Simulation summary

monoclinic KTiO3 in C2/m, no. 12 | vdW-DF-cx (remark: doubtful) | hole eff. mass (directional harmonic avg.) 3.468 mₑ
Cs2HgGeSe4 in I-42m, -1.2% uniaxial strain along [110] | r2SCAN50+SOC | calculated lowest direct band-gap energy E_dir 4.720 eV
tetragonal Bi2O2Se in I4/mmm, no. 139, +2% biaxial strain in the (100) plane | HSE (remark: without LO-TO splitting) | top zone-centre optical mode 430 cm⁻¹
monoclinic Cu2Sc2S3Te in C2, no. 5 | r²SCAN | density 4.621 g cm⁻³ | mean nearest-neighbor separation 2.381 Å | lattice parameter a 13.04 Å | lattice constant b 6.190 Å | lattice constant c 4.119 Å | cell angle beta (conventional cell) 107.7 degrees
Pd3Au in I4/mmm | HSE | lowest ω_opt(Γ) (< 0 if imaginary) 117.2 cm⁻¹
trigonal Pt2NiSi6 in P-3m1, no. 164 | HSE | volume 15.0 Å^3/atom
tetragonal MgC2 in P4_2/mnm, no. 136 | PET-OMAD-S (machine-learned potential) (remark: doubtful: it includes the strain energy of another functional's geometry) | ΔHf 0.48 eV per atom [experimental value: formation enthalpy = 21 kcal/mol, or 0.304 eV/atom (298 K)]
In4AlN5 in I-4m2 | MACE-MPA-0+D3(BJ) (machine-learned potential) | G_VRH 52.94 GPa | E_VRH 140.4 GPa | elastic stiffness c11 222.5 GPa | elastic stiffness c12 61.79 GPa | elastic stiffness c13 116.8 GPa | elastic stiffness c33 175.3 GPa
tetragonal KTaF6 in P4_2/mcm, no. 132, on the lattice of AgTaF6 | GW (G0W0 from HSE06) | calculated energy band gap 11.49 eV
BeHgS2 in Pmc21 | GGA-PBEsol | incompressibility 75 GPa
cubic CrMn2Ni in Fm-3m, no. 225, +3.6% biaxial strain in the (001) plane, other dimensions held | r²SCAN (remark: without LO-TO splitting) | top zone-centre optical mode 276 cm⁻¹
IrCuZnGa in I-4m2 | PET-OMAD-S (machine-learned potential) | ΔHf -0.25 eV per atom
cubic PdAl2 in Fm-3m, no. 225, +3.6% biaxial strain in the (001) plane | MEAM (force field) (remark: without LO-TO splitting) | top zone-centre optical mode 359 cm⁻¹
orthorhombic Sc6Ni2PdZn3 in Cmmm, no. 65 | GGA-PBEsol | volume 17.0 Å^3/atom
tetragonal Zn5S4Te in I-4m2, no. 119 | r²SCAN | electron band mass 0.18 mₑ
CaCu4P2 in R-3m, +1% biaxial strain in the (0001) plane, other dimensions held | HSE | calculated energy band gap 0.00 eV
monoclinic In2AlGaO6 in Cm, no. 8 | AK13 (remark: doubtful) | hole eff. mass (directional harmonic avg.) 1.921 mₑ
tetragonal InGaN2 in P-4m2, no. 115, -1% biaxial strain in the (100) plane | r²SCAN | volume 13.2 Å^3/atom
ZrGa2-type TiAl2 | PET-MAD-S 1.6 (machine-learned potential) | lowest ω_opt(Γ) (< 0 if imaginary) 214.7 cm⁻¹
B4P3Sb in P3m1, +1% uniaxial strain along [1-100] | PET-OMat-S (machine-learned potential) | volume 13.4 Å^3/atom
cubic SrBaAgBi in F-43m, no. 216, on the lattice of SrCaAgBi | HSE (remark: doubtful: the gap is so narrow that the bands may be crossed or inverted) | calculated energy band gap 0.13 eV
tetragonal MgAg2GeS4 in I-42m, no. 121 | LDA | calculated lowest direct band-gap energy E_dir 0.698 eV
rhombohedral Sr2AuO2F in R-3m, no. 166 | PET-OMAD-S (machine-learned potential) | G_VRH 11.10 GPa | E_VRH 31.23 GPa | elastic stiffness c11 84.20 GPa | elastic stiffness c12 66.80 GPa | elastic stiffness c13 41.64 GPa | elastic stiffness c33 58.84 GPa
tetragonal CsKRb2Mg4P4 in I4mm, no. 107, +2% biaxial strain in the (100) plane, other dimensions held | GGA-PBEsol | lowest ω_opt(Γ) (< 0 if imaginary) 58.55 cm⁻¹ | direction-averaged optical dielectric constant 6.392 | orientationally averaged refractive index in the long-wavelength limit 2.528